Formula; System; Functional; Remark; Median diffusion activation energy ED (5 cells, maximum along the most favourable pathway through the glass, measured from the most stable site) [eV]
amorphous LaAlO3; one N2 molecule; PBE0-D3(BJ) on r2SCAN+rVV10 geometries; "not checked against measurements; a learned potential made the glass; in some cells a lower path may be missing, or the gas only turns or shifts at the saddle, or one of the path's saddles is unconfirmed, so the barrier may be too low, or what the saddle joins is unconfirmed, or the barrier is only a lower bound for its path, or counted from a lower form of the glass, or the top is approximate, as no saddle converged"; 2.42